[DFT-PBEsol] HfPdCdAl (F-43m, cubic): lowest optical phonon at the zone centre (negative if imaginary) = 93.70 cm⁻¹
[DFT-PBEsol] Rh3Cd2In (P4/mmm, tetragonal): lowest optical phonon at the zone centre (negative if imaginary) = 97.01 cm⁻¹
[rVV10] C10H10I2CdN6O2 (P-1, triclinic): lowest optical phonon at the zone centre (negative if imaginary) = 11.66 cm⁻¹
[PET-OMAD-S (machine-learned potential)] ordered Ge0.875Si0.125 (P-4m2, tetragonal), +1% uniaxial strain along [100]: lowest optical phonon at the zone centre (negative if imaginary) = 68.11 cm⁻¹
[PET-OMAD-S (machine-learned potential)] YRu2Zn3 (P6/mmm, hexagonal): lowest optical phonon at the zone centre (negative if imaginary) = 88.28 cm⁻¹
[PET-OMat-S (machine-learned potential)] CoRuAg14 (Cmmm, orthorhombic): lowest optical phonon at the zone centre (negative if imaginary) = 60.79 cm⁻¹
[MACE-MPA-0 (machine-learned potential)] Mg4La4BiAs3O2 (Amm2): lowest optical phonon at the zone centre (negative if imaginary) = -33.79 cm⁻¹
[PET-OMat-S (machine-learned potential)] Cd2Zn4SeTe5 (P3m1): lowest optical phonon at the zone centre (negative if imaginary) = 21.80 cm⁻¹
[BEEF-vdW] Al6NP4As (P3m1): lowest optical phonon at the zone centre (negative if imaginary) = 56.86 cm⁻¹
[MACE-MPA-0 (machine-learned potential)] BaBi2 (P21/m, monoclinic): lowest optical phonon at the zone centre (negative if imaginary) = 32.88 cm⁻¹
[PET-OMAD-S (machine-learned potential)] RuGeO4 (Cmmm, orthorhombic): lowest optical phonon at the zone centre (negative if imaginary) = 48.76 cm⁻¹
[PET-MAD-S 1.6+D3(BJ) (machine-learned potential)] SrPbF6 (R-3): lowest optical phonon at the zone centre (negative if imaginary) = 99.89 cm⁻¹
[DFT-PBEsol] LiFe3C (Pm-3m, cubic): lowest optical phonon at the zone centre (negative if imaginary) = 88.43 cm⁻¹
[PET-OMat-S (machine-learned potential)] MgHg2SSe2 (P3m1, trigonal): lowest optical phonon at the zone centre (negative if imaginary) = -71.65 cm⁻¹
[PET-OMat-S (machine-learned potential)] ZnAlSbS (R3m, rhombohedral): lowest optical phonon at the zone centre (negative if imaginary) = 52.29 cm⁻¹
[rVV10] C4H6Se4 (P21/c, monoclinic): lowest optical phonon at the zone centre (negative if imaginary) = 21.79 cm⁻¹
[WC] Y2PdAg (Fm-3m, cubic): lowest optical phonon at the zone centre (negative if imaginary) = 54.63 cm⁻¹
[DFT (LDA)] H5NCl2 (Imm2): lowest optical phonon at the zone centre (negative if imaginary) = 92.92 cm⁻¹
[PET-OMat-S (machine-learned potential)] ordered RuCoSi0.75Ge0.25 (Pm, monoclinic): lowest optical phonon at the zone centre (negative if imaginary) = 95.20 cm⁻¹
[PET-OMat-S (machine-learned potential)] La2FeIr4Ge3 (P-4m2) (remark: not the ground state): lowest optical phonon at the zone centre (negative if imaginary) = 57.00 cm⁻¹
[PET-OMat-S (machine-learned potential)] BaPd2O3 (Cmmm): lowest optical phonon at the zone centre (negative if imaginary) = -173.5 cm⁻¹
[DFT-PBEsol] TaZrInAl (P4mm, tetragonal): lowest optical phonon at the zone centre (negative if imaginary) = 94.04 cm⁻¹
[MACE-MPA-0 (machine-learned potential)] BaLi2O2 (I41/amd, tetragonal): lowest optical phonon at the zone centre (negative if imaginary) = -49.37 cm⁻¹
[PET-OMat-S (machine-learned potential)] CoPdNi4 (C2/m): lowest optical phonon at the zone centre (negative if imaginary) = 115.9 cm⁻¹